Computed values

According to r²SCAN, La<sub>3</sub>ScO<sub>6</sub> (R-3) has a r2SCAN phonon thermal conductivity in the a direction at 300 K from Boltzmann transport theory of 5.57 W/m·K, a component of the lattice thermal conductivity tensor along b at 300 K (DFT-r2SCAN, BTE) of 5.57 W/m·K, a lattice thermal conductivity along [001] at 300 K obtained by solving the BTE with r2SCAN force constants of 4.91 W/m·K, a phonon mean free path at 50% cumulative lattice thermal conductivity at 300 K (BTE, r2SCAN) of 67.5 nm, a mean κ<sub>lat</sub> at 300 K with no phonon–isotope scattering (r2SCAN phonon BTE) of 5.35 W/m·K and a 4-phonon to total scattering rate ratio for heat-carrying modes (phonon BTE, r2SCAN, 300 K) of 2.8 %.